PW91 gives Na₆PBi (space group No. 166) (+3.6% biaxial strain in the (0001) plane) a computed electronic band gap of 0.00 eV.
HSE03 gives HfSnO₄ (space group No. 65) (on the lattice of SnGeO4) a computed electronic band gap of 4.51 eV.
PBE predicts that SnPbSSe (space group No. 25) (+1.2% shear strain between [100] and [010]) has a computed electronic band gap of 0.00 eV.
PBE0 gives TiLi₈O₆ (space group No. 148) a computed electronic band gap of 5.71 eV.